Simulation summary

Calculations on CrTaSe<sub>5</sub> in P2<sub>1</sub>/m with r2SCAN+rVV10 (remark: the magnetic order is undecided) yield a magnetic moment of 0.41 μB per atom.
Calculations on Sr<sub>2</sub>BN<sub>2</sub>I in P2<sub>1</sub>/m with r2SCAN yield a magnetic moment of 0.00 μB per atom.
Calculations on rhodochrosite (manganous carbonate) in R3̄c, #167 with r2SCAN+U yield a magnetic moment of 0.00 μB per atom.
Calculations on LaHfPt in I4/mmm with r2SCAN yield a magnetic moment of 0.00 μB per atom.
With r2SCAN, we obtain for Ta<sub>5</sub>Ni in C2/m a magnetic moment of 0.00 μB per atom.
Calculations on Tb<sub>4</sub>Co<sub>2</sub>C<sub>3</sub> in P2/m with r2SCAN (remark: 4f moments left out) yield a magnetic moment of 0.02 μB per atom.
Calculations on MgInGaTe<sub>4</sub> in I-4 with HSE06+D3 yield a magnetic moment of 0.00 μB per atom.
With r2SCANh, we obtain for Tl<sub>2</sub>Hg<sub>3</sub>Te<sub>4</sub> in C2/c a magnetic moment of 0.00 μB per atom.
With HSE06, we obtain for Pb<sub>2</sub>HfTiO<sub>6</sub> in I4mm a magnetic moment of 0.00 μB per atom.
With r2SCAN+U, we obtain for Li2CeMnO4 in I-4m2 a magnetic moment of 0.00 μB per atom.
With r2SCAN, we obtain for NbMo<sub>5</sub> in Cmmm a magnetic moment of 0.00 μB per atom.
Calculations on GaNbO<sub>4</sub> in C2/m with HSE06 yield a magnetic moment of 0.00 μB per atom.